| crystal | space group | system | functional | result |
|---|---|---|---|---|
| GdMgPd | P-62m | (11-20) surface | r2SCAN meta-GGA | surface energy 1.02 J/m² |
| CaSb2Te4 | R-3m, rhombohedral | - | r2SCAN meta-GGA | E_f -0.60 eV atom⁻¹ |